Computed values

crystal & system & method & remark & result \\
\hline
OH-covered monoclinic HfO2(-111) (2.3 terminal OH nm⁻², 2.3 bridging OH nm⁻²) & band of the Hf-O stretch of OH bonded to Ga and Hf (mixed with the Ga-O stretch of OH bonded to Ga and Hf; one mode per cell) at the reacting site after the step O-H* + GaEt3 → O-GaEt2* + C2H6, cell area 1.3 nm² & DFT-PBEsol & not checked against measurements; the product may have lower forms; less sure, as it couples to atoms that were held & integrated IR absorption intensity per cell, polarised along the surface normal 5.3 km/mol \\
clean Al(111) surface & band of the rock of CH3 bonded to N (mixed with the umbrella of CH3 bonded to Si; the highest in wavenumber of 3 such; one mode per cell) at the reacting site after the step SiMe3* → SiMe2* + Me* (earlier: SiMe3(NMe2) dissociates at its bond to NMe2), cell area 1.1 nm² & rev-vdW-DF2 & not checked against measurements; the product may have lower forms & integrated IR absorption intensity per cell, polarised along the surface normal 0.9 km/mol \\
hydroxylated α-Al2O3(0001), with 15.3 bridging OH per nm² & band of the bend of OH bonded to two Al and Mo (one mode per cell) at the reacting site before the step O-H* + (O)2MoF4* → (O)3MoF3* + HF (earlier: MoF6 binds at O-H and loses F as HF, then the grafted group loses F as HF to another O-H), 1.4 nm² cell & r2SCAN+rVV10 & not checked against measurements; less sure, as it couples to atoms that were held & integrated IR absorption intensity per cell, polarised along the surface normal 7.1 km/mol \\
OH/Si(111) at 1 ML coverage (one OH atop each surface Si) & band of the O-H stretch of weakly hydrogen-bonded OH bonded to Si (one mode per cell) at the reacting site after the step O-H* + HfCl4 → O-HfCl3* + HCl, cell area 1.2 nm² & r2SCAN+rVV10 & not checked against measurements; an idealized termination; the product may have lower forms & integrated IR absorption intensity per cell, polarised along the surface normal 130 km/mol \\
bare Ir(111) & band of the bend of CH bonded to two C and Ir (mixed with the C-C stretch of CH bonded to two C and Ir; the 4th highest in wavenumber of 5 such; 4 modes per cell) at the reacting site before the step C5H5* + H* → CpH (earlier: CpH dissociates at a bond to H), 1.0 nm² cell & r2SCAN+rVV10 & not checked against measurements & integrated IR absorption intensity per cell, polarised along the surface normal 0.5 km/mol \\
Ge(100)-(2×1) with the dangling bond of each dimer atom saturated by H & band of the N-C stretch of CH3 bonded to N (mixed with the C-C stretch of CH3 bonded to C; rock of CH3 bonded to C; one mode per cell) at the reacting site after the step Ge-H* + Hf(NEtMe)4 → Ge-NEtMe* + HfH(NEtMe)3, cell area 1.3 nm² & rev-vdW-DF2 & not checked against measurements; the product may have lower forms & integrated IR absorption intensity per cell, polarised along the surface normal 9.9 km/mol \\
α-cristobalite SiO2(101) with 4.9 single silanols per nm² & band of the antisymmetric Hf-Cl stretch of Cl bonded to Hf (one mode per cell) at the reacting site before the step O-HfCl3* + iPrOH → O-HfCl2(OiPr)* + HCl (earlier: HfCl4 binds at O-H and loses Cl as HCl), 1.6 nm² cell & rev-vdW-DF2 & not checked against measurements; less sure, as it couples to atoms that were held & integrated IR absorption intensity per cell, polarised along the surface normal 3.1 km/mol \\
4H-SiC(0001), with one OH on each top Si atom & band of the umbrella of CH3 bonded to N (mixed with the antisymmetric deformation of CH3 bonded to N; 6 modes per cell) at the reacting site after the step O-H* + Hf(NMe2)4 → O-Hf(NMe2)3* + HNMe2, 1.0 nm² cell & r2SCAN+rVV10 & not checked against measurements; an idealized termination; the product may have lower forms & integrated IR absorption intensity per cell, polarised along the surface normal 1.3 km/mol \\
amorphous InGaZnO4 with 6.9 OH/nm² & band of the Hf-O stretch of O bonded to Hf and two Zn (mixed with the symmetric Zn-O stretch of O bonded to Hf and two Zn; one mode per cell) at the reacting site after the step O-H* + O-HfCl3* → (O)2HfCl2* + HCl (earlier: HfCl4 binds at O-H and loses Cl as HCl), cell area 1.2 nm² & DFT-PBEsol & not checked against measurements; one small patch, and a learned potential made the glass; the product may have lower forms & integrated IR absorption intensity per cell, polarised along the surface normal 45 km/mol \\
clean Rh(111) surface & band of the antisymmetric Rh-C stretch of C bonded to O and three Rh (mixed with the skeletal bend at C bonded to O and three Rh; skeletal bend at Rh bonded to C and 9 Rh; 2 modes per cell) at the reacting site after the step CoCp(CO)2 → Co(C5H5)(CO)* + CO*, cell area 1.0 nm² & DFT-PBEsol & not checked against measurements; the product may have lower forms & integrated IR absorption intensity per cell, polarised along the surface normal 0.0 km/mol \\
clean Mo(110) surface & band of the symmetric C-H stretch of CH2 bonded to C and three Mo (one mode per cell) at the reacting site before the step Et* → CH2=CH2* + H* (earlier: Et is adsorbed alone), cell area 1.1 nm² & rev-vdW-DF2 & not checked against measurements & integrated IR absorption intensity per cell, polarised along the surface normal 0.1 km/mol \\
β-Si3N4(0001) with 6.0 NH2/nm² and 6.0 NH/nm² & band of the Si-N stretch of NH bonded to Ru and Si (one mode per cell) at the reacting site after the step N-H* + Ru(EtCp)(dmpd) → N-Ru(EtCp)* + Hdmpd (dmpd = 2,4-dimethylpentadienyl), cell area 1.5 nm² & r2SCAN+rVV10 & not checked against measurements; the product may have lower forms & integrated IR absorption intensity per cell, polarised along the surface normal 44 km/mol \\
hydroxylated (0001) face of La2O3 in the hexagonal phase with an areal density of 10.0 OH per nm² & band of the O-H stretch of weakly hydrogen-bonded OH bonded to three La (one mode per cell) at the reacting site after the step O-H* + O-HfCl3* → (O)2HfCl2* + HCl (earlier: HfCl4 binds at O-H and loses Cl as HCl), cell area 1.2 nm² & DFT-PBEsol & not checked against measurements; one of several forms of this termination; the product may have lower forms; rough, from few k-points & IIR per cell (in-plane, x + y) 100 km/mol \\
clean Ru(0001) surface & band of the antisymmetric C-H stretch of CH3 bonded to Si (2 modes per cell) at the reacting site before the step SiMe3* → SiMe2* + Me* (earlier: SiMe3(NMe2) dissociates at its bond to NMe2), cell area 1.0 nm² & rev-vdW-DF2 & not checked against measurements & integrated IR absorption intensity per cell, polarised along the surface normal 3.3 km/mol \\
NH2/H-terminated AlN(10-10) (one NH2 on each surface Al, one H on each surface N) & band of the Al-N stretch of NH2 bonded to Al (2 modes per cell) at the reacting site before the step N-H* + SiMe3(NMe2) → N-SiMe3* + HNMe2, cell area 0.9 nm² & DFT-PBEsol & not checked against measurements; rough, from few k-points & IIR per cell (in-plane, x + y) 40 km/mol \\